Within LAK on r2SCAN geometries, a Ga atom (bonded to 4 O at 1.78 to 1.90 Å) in amorphous InGaZnO4 of low density (5.53 g/cm³) (defect-free, quenched sample 5) (remark: such values missed their lab check; a learned potential made the glass) is found to have a quadrupole coupling C_Q of ⁷¹Ga of 18.1 MHz.